Crystal	System	Method	Remark	Result
bare GaAs (001) face with the α variant of the centered 4×4 reconstruction	neutral C atom on As's site, 1.28 nm² simulation cell	r2SCAN+rVV10	this method missed its lab check; may include the trapping of the dopant's carrier	segregation energy from the eighth atomic layer to the top atomic layer (negative if favourable) 0.28 eV; segregation energy from the eighth atomic layer to the second atomic layer (a fourfold site) (negative if favourable) -0.38 eV; segregation energy from the eighth atomic layer to the second atomic layer (a fourfold site next to two anions) (negative if favourable) 0.26 eV; segregation energy from the eighth atomic layer to the second atomic layer (a threefold site) (negative if favourable) 0.36 eV; segregation energy from the eighth atomic layer to the second atomic layer (a threefold site next to one anion) (negative if favourable) 0.12 eV; segregation energy from the eighth atomic layer to the fourth atomic layer (negative if favourable) -0.32 eV
clean GaAs(001)-c(4×4)β	neutral Bi atom on As's site, 1.28 nm² cell	ωB97M-V//r2SCAN+rVV10	r2SCAN+rVV10 missed its lab check	segregation energy from the eighth atomic layer to the top atomic layer (negative if favourable) -1.45 eV; segregation energy from the eighth atomic layer to the second atomic layer (a fourfold site next to two anions) (negative if favourable) -0.57 eV; segregation energy from the eighth atomic layer to the second atomic layer (a threefold site next to one anion) (negative if favourable) -1.01 eV; segregation energy from the eighth atomic layer to the fourth atomic layer (negative if favourable) -0.28 eV; segregation energy from the eighth atomic layer to the sixth atomic layer (negative if favourable) 0.05 eV
hydrogen-covered germanium (111) surface	neutral P atom on Ge's site, 1.25 nm² simulation cell	rev-vdW-DF2//r2SCAN+rVV10	r2SCAN+rVV10 missed its lab check	segregation energy from the eighth atomic layer to the top atomic layer (negative if favourable) -0.08 eV; segregation energy from the eighth atomic layer to the second atomic layer (negative if favourable) 0.04 eV; segregation energy from the eighth atomic layer to the third atomic layer (negative if favourable) 0.07 eV; segregation energy from the eighth atomic layer to the fourth atomic layer (negative if favourable) 0.06 eV; segregation energy from the eighth atomic layer to the top atomic layer, with that site's H gone to the gas as ½ H2 (negative if favourable) -0.79 eV
hydrogen-covered germanium (111) surface	neutral Ga atom on Ge's site, 1.25 nm² simulation cell	RPBE//r2SCAN+rVV10	r2SCAN+rVV10 missed its lab check	segregation energy from the eighth atomic layer to the top atomic layer (negative if favourable) 0.19 eV; segregation energy from the eighth atomic layer to the second atomic layer (negative if favourable) 0.09 eV; segregation energy from the eighth atomic layer to the third atomic layer (negative if favourable) 0.02 eV; segregation energy from the eighth atomic layer to the fourth atomic layer (negative if favourable) 0.02 eV; segregation energy from the eighth atomic layer to the top atomic layer, with that site's H gone to the gas as ½ H2 (negative if favourable) 0.31 eV